DFT results

- Hf3S2Se2Te2, sheet, +1% biaxial strain in its plane: PBEsol work function 4.91 eV
- CrTe2, sheet, +2% uniaxial strain in its plane, at right angles to a shortest lattice vector: PBE work function 5.10 eV
- vanadium(III) oxybromide (VOBr), two-dimensional (2D) nanosheet, strained +4% along both in-plane axes: PBEsol work function 5.20 eV
- ZrSeTe, two-dimensional (2D) nanosheet: PBE work function 4.87 eV
- Hf4SeS3Te4, two-dimensional (2D) nanosheet, strained -2% along both in-plane axes: PBE (remark: doubtful) work function 4.79 eV
- NbSSe, two-dimensional (2D) nanosheet, strained +0.5% along both in-plane axes: PBEsol (remark: doubtful) work function 5.69 eV
- titanium tin sulfide TiSnS4, two-dimensional (2D) nanosheet: PW91 work function 6.46 eV
- lutetium niobium sulfide LuNbS6, two-dimensional (2D) nanosheet, uniaxial strain of +3% in the sheet plane, transverse to the shortest primitive vector, no Poisson relaxation: PBEsol work function 5.87 eV
- FeVS2Te2, sheet: PBE (remark: doubtful) work function 4.11 eV
- niobium tin selenide NbSnSe4, two-dimensional (2D) nanosheet, at the lattice parameters of NbSnS4: r2SCAN work function 5.15 eV
- palladium tantalum niobium sulfide PdTaNbS6, two-dimensional (2D) nanosheet: PBEsol work function 5.70 eV
- TaMo2S4TeSe, two-dimensional (2D) nanosheet: revPBE (remark: doubtful) work function 4.95 eV
- Ga2Se2Te, two-dimensional (2D) nanosheet, at the lattice parameters of Sb2Se2Te: PBEsol (remark: doubtful) work function 5.46 eV
- vanadium ditelluride (VTe2), two-dimensional (2D) nanosheet: PBEsol work function 4.59 eV
- Zr2Se3S, two-dimensional (2D) nanosheet, strained -3% along both in-plane axes: PBE (remark: doubtful) work function 5.31 eV
- tantalum tin sulfide TaSnS4, two-dimensional (2D) nanosheet: PBEsol work function 5.50 eV